Compound; Space group; System; expt.; Method; Remark; Electron effective mass [electron masses]
C22H12Se4; P-1; -; -; rVV10; -; 2.06
InAlN2; P3m1; -; -; SCAN; -; 0.17
AuCl3; P21/c, monoclinic; -1% (001) biaxial strain; -; rev-vdW-DF2; -; 1.76
HgI; I4/mmm, tetragonal; -; -; r²SCAN+D3(BJ); -; 0.21
PbHg3S2Se2; Fmm2; -; -; LDA; -; 0.23
In2GaAlP4; R3m, rhombohedral; (0001)-plane biaxial strain: +1.6%, cell clamped out of plane; -; LAK; -; 0.17
LiAlSiGeO6; P2, monoclinic; -0.5% (010) biaxial strain; -; r2SCAN; -; 0.52
NaAu3ZrTe4; P-42m; -3.6% biaxial strain in the (100) plane; -; PBEsol; -; 0.35
C5H7N11O6; P-1, triclinic; pressurized to 0.5 GPa; -; HSE06+D3(BJ); doubtful; 3.97
B1 ZnO; -; uniaxial strain ∥ [111]: -1%; unstrained ZnO (P63mc): electron mass 0.26 m_e; PBEsol+D3(BJ); -; 0.20
C16H4F6P2Se2; P-1, triclinic; -; -; GLLB-SC; -; 4.79
Ga4Al3As7; R3, rhombohedral; pressurized to 4 GPa; -; SOGGA; -; 0.32